Calculated properties

r2SCAN+SOC gives the (110) surface of BaAg3Sb2 in C2/m (13.2 Å film) a density of states within about 0.2 eV of the Fermi energy of 0.179 states/eV per atom.